Simulation summary

[vdW-DF] In3GaAl3N7 [Cm] (remark: doubtful: it includes the strain energy of another functional's geometry): heat of formation = -0.69 eV atom⁻¹
[DFT-LDA] Ni4Al [#87]: density of electronic states g(E) within roughly 0.2 eV on either side of the Fermi level = 1.357 states/eV per atom
[r2SCAN meta-GGA] 3R beta-CuCNS [#160], selenium replacing nitrogen, 1 in 13: total spin magnetic moment of the cell = 1 Bohr magnetons, highest spin moment of any atom = 0.372 Bohr magnetons
[HSE06 hybrid DFT] Pb3O4 [#135], germanium replacing lead (3-fold site), 1 in 12: substitution energy = -0.03 eV
[AM05] BaPtSi3 [#107]: density of electronic states g(E) within roughly 0.4 eV on either side of the Fermi level = 0.328 states/eV per atom
[HSE06 hybrid DFT] ordered Ta1.5Nb0.5Mo [#123]: computed band gap = 0.00 eV
[DFT (PBEsol)] SrHfPt (100) surface [#129], 4.7 Å film: surface energy σ = 1.02 J/m^2
[PET-OMat-S (machine-learned potential)] L12 Ni3Sn [#221], tungsten replacing tin, 1 in 8: substitution energy = 0.22 eV